Crystal	Symmetry	Case	Functional	Result
chalcopyrite LiGaTe2	-	-	r2SCAN+rVV10	volume 29.5 Å³/atom
PtO2	Fd-3m, cubic	temperature: 300	Boltzmann equation in PET-MAD (on a structure that the potential relaxed and DFT didn't)	free path beyond which half of the heat is carried at 300 K by the Boltzmann equation in a learned potential 225.9 nm
AsOBr	P21/c, monoclinic	-	r2SCAN+D4	magnetic moment 0.00 μB/atom
RbBaP	Pnma, orthorhombic	-	hybrid DFT (HSE06)	calculated band gap 1.90 eV
BaMgGa	P4/nmm, tetragonal	-	DFT (PBEsol)	spin polarisation of the current, negative for the minority spin 0.0 %; ratio of the middle to the lowest plasma frequency 3.0
Y2Cl3	C2/m	-	r2SCAN+D4	volume 25.9 Å³/atom
NiThS2	P3m1, trigonal	-	DFT (r2SCAN)	formation energy -1.52 eV/atom
Li4AgI	R-3m, rhombohedral	-	r2SCAN+rVV10	volume 20.5 Å³/atom
BaTe2O6	P312, trigonal	-	r2SCAN+rVV10 with independent particles and HSE06's gap, at long wavelengths	long-wave birefringence by independent particles 0.140; long-wave refractive index by independent particles 2.04
Zr2Se3	Immm	-	r2SCAN+D4	formation energy -1.55 eV/atom
ScIr3B	Pm-3m, cubic	-	PBEsol with the coupling to phonons	Sommerfeld coefficient γ 6.64 mJ/(mol K²)
LiPd2Sb	Fm-3m	element: Sb	PBEsol, harmonic	lowest optical phonon at Γ (negative if imaginary) by PBEsol 108 cm⁻¹; highest phonon at Γ without the LO shift by PBEsol 343 cm⁻¹; lowest phonon among the waves that double the cell (negative if imaginary) by PBEsol 42 cm⁻¹; most imaginary phonon (negative, or 0 if there is none) by PBEsol 0 cm⁻¹; top of the phonon spectrum by PBEsol 347 cm⁻¹; mean phonon frequency by PBEsol 165 cm⁻¹